Simulation summary

PBEsol predicts that the (100) surface plane of CeCu₂Ge₂ (No. 139) (8.2 Å film) has a D(E) averaged from about 0.2 eV below to about 0.2 eV above EF of 1.833 states/eV per atom, a degree of spin polarisation around EF of 66.06 % and a largest single-site spin moment (m_max) of 0.815 Bohr magnetons.
LDA gives 1T-TaSe₂ a D(E) averaged from about 0.2 eV below to about 0.2 eV above EF of 0.488 states/eV per atom and a Fermi-surface average of vF of 5.727 10⁵ m/s.
LDA predicts that ordered PtS₀.₅Se₁.₅ (No. 6) has a D(E) averaged from about 0.2 eV below to about 0.2 eV above EF of 0.158 states/eV per atom.
LDA predicts that the (110) surface plane of NiCuAl (No. 216) (3.9 Å film) has a D(E) averaged from about 0.2 eV below to about 0.2 eV above EF of 0.447 states/eV per atom.
PBEsol gives the (010) surface of IrPtSi2 (P21/m) (7.1 Å film) a D(E) averaged from about 0.2 eV below to about 0.2 eV above EF of 0.443 states/eV per atom.
r2SCAN predicts that the (100) surface of Hf4PtCd (C2/m) (22.6 Å film) has a D(E) averaged from about 0.2 eV below to about 0.2 eV above EF of 0.850 states/eV per atom.
PBE gives the (11-20) surface of MnCu (R-3m) (6.4 Å film) (remark: not the ground state) a D(E) averaged from about 0.2 eV below to about 0.2 eV above EF of 0.782 states/eV per atom, a degree of spin polarisation around EF of -55.01 % and a largest single-site spin moment (m_max) of 3.888 Bohr magnetons.
PBEsol predicts that LaRh₂InSb (No. 107) has a D(E) averaged from about 0.2 eV below to about 0.2 eV above EF of 0.697 states/eV per atom.
PBE gives the (101̄0) surface plane of WC (No. 194) (12.6 Å film) a D(E) averaged from about 0.2 eV below to about 0.2 eV above EF of 0.321 states/eV per atom.
PBEsol predicts that the (110) surface plane of Al₂Cu (No. 47) (8.7 Å film) has a D(E) averaged from about 0.2 eV below to about 0.2 eV above EF of 0.411 states/eV per atom.
PBEsol predicts that the (100) surface of CoNi3 (I4/mmm) (5.2 Å film) has a D(E) averaged from about 0.2 eV below to about 0.2 eV above EF of 1.514 states/eV per atom, a degree of spin polarisation around EF of -76.07 % and a largest single-site spin moment (m_max) of 1.912 Bohr magnetons.
PBE+D3(BJ) gives HfSTe (No. 156) a D(E) averaged from about 0.2 eV below to about 0.2 eV above EF of 0.228 states/eV per atom and a Fermi-surface average of vF of 3.881 10⁵ m/s.
PBEsol predicts that the (11-20) surface of ZrTiN2 (P-6m2) (7.7 Å film) has a D(E) averaged from about 0.2 eV below to about 0.2 eV above EF of 0.570 states/eV per atom.
optB88-vdW predicts that a free-standing 2D crystal of HfNbS₄ (No. 10) (2 layers) has a D(E) averaged from about 0.2 eV below to about 0.2 eV above EF of 0.419 states/eV per atom.
PBE predicts that the (001) surface plane of CoWP (No. 62) (13.4 Å film) has a D(E) averaged from about 0.2 eV below to about 0.2 eV above EF of 0.671 states/eV per atom.
PBEsol gives the (101̄0) surface plane of CoMn (No. 166) (4.2 Å film) (remark: doubtful) a D(E) averaged from about 0.2 eV below to about 0.2 eV above EF of 1.843 states/eV per atom.